Calculated properties

Ta2AlC [P63/mmc], Mg migration by the vacancy mechanism, on Al's site, paired with a vacancy of Al by r2SCAN (remark: this method missed its lab check; diffusion in real samples may be far faster) → activation energy of diffusion with equilibrium vacancies, referenced to bulk Al 3.88 eV
bilayer of GaSe-type Ga2SSe (S-Ga-Ga-Se from the bottom) on HfS2 in AbC BaaB stacking, atomic planes listed from the bottom, A/B/C for anions, layers strained to share one in-plane unit cell by HSE06 on r²SCAN+rVV10 geometries (remark: not checked against measurements) → calculated bandgap energy 1.65 eV
CHOH(a) → CH(a) + OH(a) on the rhodium (100) surface by RPBE//rev-vdW-DF2 (remark: not checked against measurements) → reaction energy with each species adsorbed separately -0.76 eV
amorphous HfO2 with a surface OH density of 6.7 nm⁻², Cl atom (bonded to Si; accepting an H bond from O) of intact adsorbed SiMeCl3, coverage = 0.84/nm2 by r²SCAN on r²SCAN+rVV10 geometries (remark: one small patch, and a learned potential made the glass; at best metastable, as a reacted form is lower; a bond of the surface opens) → Bader atomic charge q(Cl) in the electronic ground state -0.75 e, Q_Bader of Cl (final state, incl. core-hole charge) 0.00 e, gain in QTAIM electron population of the adsorbate due to the core hole (exaggerates the charge transfer) 0.15
pre-reactive complex for gas-phase ligand exchange between NbH3F2 and BH3 to form NbH4F and BH2F, spin-zero state by ωB97M-V//ωB97X-D3(BJ) (remark: not checked against measurements) → ΔH(298 K) relative to separated reactants -148.1 kJ mol⁻¹
the reaction 8/3 Ni2Al3(s) + NiCp(NO)(g) → 1/3 Al2O3(s) + 19/3 NiAl(s) + AlN(s) + 15/4 C(s) + 5/4 CH4(g) by rev-vdW-DF2 (remark: this method missed its lab check, putting depositions too far uphill) → reaction energy from total electronic energies -10.68 eV, Gibbs reaction energy at 200 °C, all gases at 1 bar each -10.54 eV, Gibbs reaction energy at 300 °C, all gases at 1 bar each -10.51 eV, Gibbs reaction energy at 400 °C, all gases at 1 bar each -10.47 eV
amorphous In-Ga-O with In:Ga = 2:1, In atom (bonded to 6 O; 3.59 Å from the defect) at an O vacancy (charge 0; the missing O was bonded to 2 In and 1 Ga; nearest metals Ga at 1.6 Å, In at 1.9 Å, In at 2.6 Å, Ga at 3.1 Å and In at 3.6 Å) by LAK on r²SCAN geometries (remark: such values missed their lab check, which had only other elements; a learned potential made the glass) → C_Q (e²qQ/h) of ¹¹⁵In 276 MHz
m-zirconia, cobalt substitutional on zirconium, charge -2, spin 3/2, about C1 symmetry, nucleus: O with 3 Zr at 2.10 to 2.19 Å and 1 Co at 2.32 Å, 2.32 Å from the atom with the most spin by r²SCAN on HSE06 geometries → ¹⁷O quadrupolar coupling constant CQ -1.04 MHz, spin-up minus spin-down electron count in the atom's Voronoi cell 0.025 electrons
cadmium telluride, interstitial hydrogen paired with a phosphorus substitutional on tellurium, charge 0, C3v symmetry, local vibrational mode: the 3rd highest of 4, 2-fold degenerate by r2SCAN (remark: the structure may be metastable in r2SCAN) → fraction of the mode's kinetic energy localized on the defect's P atom 0.81, fraction of the mode's kinetic energy localized on the defect's H atom 0.07, fraction of the mode's kinetic energy on a Cd atom 2.54 Å from the defect's P atom (largest fraction among 3 such atoms) 0.04, fraction of the mode's kinetic energy on a Cd atom 2.54 Å from the defect's P atom (2nd largest fraction among 3 such atoms) 0.04, fraction of the mode's kinetic energy on a Cd atom 2.54 Å from the defect's P atom (3rd largest fraction among 3 such atoms) 0.04
Al3Sc [Pm-3m], randomly placed Ag atoms on Al sites, 12.0 per 100 lattice sites, or 16% of the Al sites by LDA on PBEsol geometries → DOS at EF 0.36 states/(eV atom)
amorphous Al2O3 on amorphous In3GaZn2O8, In atom (bonded to 4 O at 2.04 to 2.32 Å and 1 Zn at 2.95 Å; 2.0 Å from the defect's centre; 7.0 Å into the amorphous In3GaZn2O8 from the interface) at an O vacancy (charge 0; 5.2 Å into the amorphous In3GaZn2O8 from the interface) in a stack by r²SCAN ΔSCF on HSE06 geometries (remark: atoms' shifts narrowly missed their lab check; one small model of the interface) → In 3d chemical shift relative to the same atom in the absence of the defect -0.22 eV
4H-SiC [P63mc], Ca on Si's site, 4H polytype, charge +1, spin 3/2, on the quasi-cubic site of Si, about Cs symmetry, nucleus: Si with 4 C at 1.83 to 1.89 Å, 3.85 Å from the atom with the most spin, mean of 4 alike by HSE06 (remark: a state with opposed spins is lower; the ground state is unsure; the isotropic part lacks core polarization) → Si-29 contact hyperfine constant 7.63 MHz, anisotropic ²⁹Si hyperfine constant b (A∥ = a + 2b) -0.20 MHz
Ru2Al3 [I4/mmm], Ti migration by the vacancy mechanism, on Al's site, paired with a vacancy of Al by RPBE on r²SCAN geometries (remark: not checked against measurements; a lower, disordered structure isn't counted) → impurity–vacancy binding energy (positive if attractive) -0.01 eV
homogeneous gas-phase conversion of VCl4 to V(N(CH3)2)Cl3 by ligand exchange with Al(N(CH3)2)3 releasing Al(N(CH3)2)2Cl by ωB97X-D3(BJ) → entropy of reaction at 298 K and 1 bar 36.6 J/(mol K), vibrational zero-point term in ΔrH 1.0 kJ mol⁻¹
MgZn3Se4 (magnesium zinc selenide) [P-43m], interstitial titanium, atomically ordered alloy by r²SCAN with HSE06 band edges (remark: a lower state may be missing) → ZPL position for hole capture by a center of charge +1 1.58 eV, Franck–Condon shift for hole capture at charge +1 0.30 eV, mean energy of the phonons coupled to hole capture by a centre of charge +1 25 meV, Huang–Rhys factor (lower bound) for hole capture in the +1 charge state 11.9, classical hole capture barrier from the configuration coordinate diagram (initial charge +1) 1.36 eV, full width at half maximum of the emission band at 300 K for hole capture at charge +1 0.30 eV
clean Si0.5Ge0.5(001)-(2×1), coherently strained to the Si lattice constant (−2.0%), reaction N (adatom) + Si (top layer) → N (top layer) + Si (adatom) (an adatom's exchange into the top layer), periodic surface cell, 2.36 nm² by transition-state theory on RPBE//r²SCAN+rVV10 (remark: not checked against measurements; a bare dimer is flat rather than buckled in some state; may be too high, as neighbouring dimers tilt alike at a saddle; one random arrangement of the alloy) → log k (base 10, s⁻¹) relative to an intermediate as the starting state, T = 400 °C 5.5, log k (base 10, s⁻¹) relative to an intermediate as the starting state, T = 600 °C 7.3, log k (base 10, s⁻¹) relative to an intermediate as the starting state, T = 800 °C 8.5, log k (base 10, s⁻¹) relative to an intermediate as the starting state, T = 1000 °C 9.2
tetragonal rutile tin dioxide, interstitial helium (He_i) diffusion, path: the lowest for long-range travel along one line, charge 0 by r2SCAN (remark: not checked against measurements) → migration barrier 0.12 eV, ΔVm (> 0 if the migration barrier rises under compression) 0.6 Å3, dE_m/dε for in-plane biaxial strain, (001) plane (ε > 0 in tension) -16 meV/%, slope of the hopping barrier versus tensile strain for uniaxial loading along [100] -3 meV/%
InAl3P4 (indium aluminum phosphide) [P-43m], interstitial magnesium, atomically ordered alloy by r2SCAN (remark: the guest may have taken a host atom's site) → minimum Mg–P interatomic distance in charge state 0 2.35 Å
indium phosphide [F-43m], V_In at the P core of the 30° Shockley partial dislocation, Burgers vector 1/6⟨112⟩, line along ⟨110⟩, glide plane (111), core structure: glide set, with its core atoms paired along the line, one defect per 16.7 Å of line by r2SCAN (remark: not checked against measurements; a neighbour fills the vacancy at the core or in the bulk) → charge transition level ε(+3/+1) in the bulk, relative to the VBM 0.07 eV, charge transition level ε(+1/-3) in the bulk, relative to the VBM 0.80 eV
amorphous In-Ga-Zn oxide (In:Ga:Zn = 1:4:1), O atom (bonded to 1 In, 1 Ga and 1 Zn; 3.57 Å from the defect) at interstitial H (charge -1; as a hydroxyl; nearest metals Ga at 2.4 Å, In at 2.7 Å, Ga at 3.0 Å, Ga at 3.3 Å and Ga at 3.4 Å) by HSE06 on r²SCAN geometries (remark: such values missed their lab check; a learned potential made the glass; metals trap two of the electrons, and in HSE06 such forms are almost never as stable as charge +1; includes a lasting rearrangement of the glass) → electric quadrupole coupling constant C_Q of the O-17 nucleus 4.76 MHz
zircon-type hafnium silicate, silicon-on-hafnium antisite paired with a boron substitutional on silicon, charge -2, spin 1/2, about Cs symmetry, nucleus: O with 1 Si at 1.60 Å and 1 Hf at 2.17 Å, 2.28 Å from the atom with the most spin by PBEsol on HSE06 geometries → Fermi contact hyperfine coupling a_iso of ¹⁷O -111 MHz, ¹⁷O anisotropic hfi parameter (A∥ − a)/2 -8.04 MHz, ¹⁷O quadrupolar coupling constant CQ 2.72 MHz, spin-up minus spin-down electron count in the atom's Voronoi cell 0.071 electrons
beta-Ga2O3 (010) (clean surface), surface Ga atom (bonded to 3 O, and to C of the adsorbate; 0.1 Å above the adsorbate-free surface's top heavy atom) beside reacted AlMe2Cl (split into CH3AlCl (on Ga and O) and CH3 (on Ga)), coverage = 0.73/nm2 by r²SCAN ΔSCF on r²SCAN+rVV10 geometries (remark: its lab check passed, but had no case like this; the surface is metastable, as it has a lower form; its calibration, in a metal, may not carry over; other products may be lower) → Ga 2p3/2 binding energy (referenced to the vacuum level of the adsorbate-free surface, calibrated to one measured line) 1122.84 eV
β-silicon nitride, magnesium substitutional on silicon paired with a carbon substitutional on nitrogen, ground-state structure at each charge state q by DD-r²SCAN (remark: the supercell may bias an open shell's anisotropy; not checked against measurements) → lowest principal elastic dipole moment at charge 0 (positive sign: defect expands the lattice) 3.7 eV, median of the three elastic dipole tensor eigenvalues for the defect with charge 0 (positive when the crystal tends to expand) 17.0 eV, largest principal value of the elastic dipole tensor in charge state 0 (positive for lattice expansion) 25.4 eV
Ti_Si substitutional defect at the Σ3 (112)/[1-10] symmetric tilt GB in fluorite CoSi2, with 0.96 solute atoms per square nanometre by PBEsol + Landauer transport (remark: the same calculation in r2SCAN missed its lab check on pure metals' clean boundaries; may not be converged) → excess specific resistance relative to the clean boundary 0.13 fΩ m², resistance-area product 1.74 fΩ m², 1 − T̄ (T̄ = mean electron transmission probability) 58.7 %, area-normalised Landauer conductance, G/A 0.3378 ×10¹⁵ S/m²